DFT results

| Crystal | Symmetry | Functional | Remark | Result |
|---|---|---|---|---|
| thallium strontium iron oxide TlSr$_4$Fe$_2$O$_9$ | No. 42 | r²SCAN+U | - | E$_f$ -2.32 eV atom⁻¹ |
| Ca$_2$Pt$_4$GeSi$_3$ | No. 115 | r2SCAN | - | volume 17.7 Å³ per atom |
| silver manganese oxide AgMnO$_3$ | No. 127 | HSE06 | - | magnitude of the largest Mn magnetic moment within atomic spheres 2.52 μ_B; magnitude of the largest Ag magnetic moment within atomic spheres 0.44 μ_B |
| C$_2$H$_4$O$_6$P$_2$Sn$_2$ | No. 14 | r²SCAN+rVV10 | - | electron effective mass along an axis tilted 14 degrees from [10$\bar{1}$] 0.86 m_0; electron effective mass along an axis tilted 5 degrees from [101] 1.6 m_0; m$_e$*[010] 3.3 m_0 |
| nickel iron chromium oxide NiFeCrO$_4$ | No. 4 | r²SCAN+U | - | energy above the ground-state hull 96 meV atom⁻¹; ρ 5.20 g/cm³ |
| Hf$_2$Ta$_4$Ge$_3$C$_3$ | No. 15 | r2SCAN | - | EFG tensor eigenvalue V$_{zz}$ for Hf -2.18 ×10²¹ V/m²; electric field gradient asymmetry η at the hafnium nucleus 0.95; absolute value of eQV_zz/h at the hafnium nucleus 177 MHz; highest pure quadrupole resonance frequency of hafnium 34.3 MHz |
| niobium platinum germanide NbPtGe | No. 189 | r2SCAN | - | Bader volume averaged over Nb sites 14.4 Å3; Bader volume averaged over Pt sites 19.5 Å3; Bader volume averaged over Ge sites 14.4 Å3 |
| NiRuIr intermetallic | No. 44 | r2SCAN | - | Bader volume averaged over Ni sites 10.0 Å3; Bader volume averaged over Ru sites 13.1 Å3; Bader volume averaged over Ir sites 15.3 Å3 |
| copper technetium fluoride CuTcF$_7$ | No. 15 | r²SCAN+U | - | E$_f$ -2.16 eV atom⁻¹ |
| Sc$_6$Ni$_2$Pt intermetallic | No. 71 | r2SCAN | - | average Bader charge of Sc 1.17 e; average Bader charge of Ni -1.96 e; average Bader charge of Pt -3.13 e |
| CdTe | Pbca | r²SCAN+rVV10 | - | Cd 4d electron count per atom (filled states) 10; occupied Cd 4d band center relative to the valence band maximum -8.39 eV; Te 5s electron count per atom (filled states) 1.9; occupied Te 5s band center relative to the valence band maximum -10.77 eV; Te 5p electron count per atom (filled states) 5.1; occupied Te 5p band center relative to the valence band maximum -1.98 eV |
| C$_{10}$H$_{15}$N$_3$O$_4$ | No. 7 | r²SCAN+rVV10 | - | C 2p electron count per atom (filled states) 2.7; occupied C 2p band center relative to the valence band maximum -5.43 eV; H 1s electron count per atom (filled states) 0.6; occupied H 1s band center relative to the valence band maximum -6.21 eV; O 2p electron count per atom (filled states) 4.6; occupied O 2p band center relative to the valence band maximum -3.57 eV |
| Sr$_3$Pd$_2$Bi$_4$ intermetallic | No. 12 | r²SCAN+rVV10 | - | Sr-4d N(E$_F$) per eV per Sr atom 0.12; Pd-4d N(E$_F$) per eV per Pd atom 0.13; Bi-6s N(E$_F$) per eV per Bi atom 0.013; Bi-6p N(E$_F$) per eV per Bi atom 0.27 |
| barium lanthanum copper oxide Ba$_2$LaCu$_3$O$_7$ | No. 99 | HSE06 | - | magnitude of the largest Cu magnetic moment within atomic spheres 0.81 μ_B; magnitude of the largest O magnetic moment within atomic spheres 0.38 μ_B |
| zirconium zinc aluminum germanide Zr$_3$ZnAl$_3$Ge$_2$ | No. 189 | r2SCAN | metallic, and in good metals electrons carry most of the heat | Pugh's ratio B/G 1.97; longitudinal sound velocity 5.86 km s⁻¹; shear sound velocity 3.22 km s⁻¹; Debye sound velocity v$_D$ 3.59 km s⁻¹; Debye temperature T$_D$ 414 K; minimum phonon thermal conductivity 1.0 W m⁻¹ K⁻¹ |
| Ca$_4$LaPd$_5$ intermetallic | No. 123 | r2SCAN | - | interband part of Im ε(ω) at a photon energy of 0.5 eV 30; interband part of Im ε(ω) at a photon energy of 0.75 eV 41; interband part of Im ε(ω) at a photon energy of 1 eV 47; interband part of Im ε(ω) at a photon energy of 1.25 eV 34; interband part of Im ε(ω) at a photon energy of 1.5 eV 22; interband part of Im ε(ω) at a photon energy of 2 eV 10 |
| Li$_2$Ge$_3$Br$_8$ | No. 12 | r²SCAN+rVV10 | - | m$_e$* (DOS) 0.56 m_0; effective density of states in the conduction band at room temperature 1.1e+19 cm^-3; splitting between the lowest and second-lowest conduction bands 0.57 eV; m$_h$ 1.3 m_0; effective hole mass for density of states calculations 2.0 m_0; effective density of states in the valence band at room temperature 6.9e+19 cm^-3 |
| PuVO5 | C2/c | r2SCAN | - | m$_h$* (3° from c) 1.8 m_0; valence-band hole effective mass at an angle of 3° to the reciprocal axis a* 7.0 m_0; b-axis hole mass m$_h$,b 7.6 m_0 |
| CsTiAt$_3$ | No. 194 | r2SCAN | - | average spin moment per Ti atom including induced moments 1.86 μ_B |
| Bi6ZnO4(AsO4)4 | P1 | r²SCAN shifted to the HSE06 gap | - | n (λ = 589 nm, E at 29° to b) 2.11; refractive index at 589 nm for light polarized at 58° to a 2.14; refractive index at 20° from [001] at a wavelength of 589 nm 2.15 |
| BaAu2GeS4 | C2221 | r2SCAN | - | 44 component of the elastic stiffness tensor in Voigt notation 8.7 GPa; 55 component of the elastic stiffness tensor in Voigt notation 18.9 GPa; 66 component of the elastic stiffness tensor in Voigt notation 15.2 GPa |
| copper silicide CuSi | No. 62 | r2SCAN | - | E$_f$ 0.08 eV atom⁻¹ |
| sodium promethium erbium telluride Na$_2$PmErTe$_4$ | No. 10 | r²SCAN+rVV10 | - | E$_f$ -1.56 eV atom⁻¹ |
| YPt$_5$ intermetallic | No. 191 | r2SCAN | - | DOS(E$_F$) (with SOC) 0.67 per eV per atom; E$_{coh}$ with spin-orbit coupling 5.69 eV atom⁻¹ |